At the r²SCAN level, GaCa [Pnma] shows a ρλ product along the least favorable axis of 28.4 ×10⁻¹⁶ Ω m².

According to r²SCAN, In$_{2}$Ir$_{2}$Sr$_{3}$ [Pbcm] has a ρλ product along the least favorable axis of 66.9 ×10⁻¹⁶ Ω m².

According to r²SCAN, Zn$_{2}$Ca$_{4}$Sr [P2$_{1}$/m] has a ρλ product along the least favorable axis of 39.5 ×10⁻¹⁶ Ω m² and a transport spin polarization of -40 %.

At the r²SCAN level, NbP (niobium monophosphide) [P$\bar{6}$m2] shows a ρλ product along the least favorable axis of 54.2 ×10⁻¹⁶ Ω m².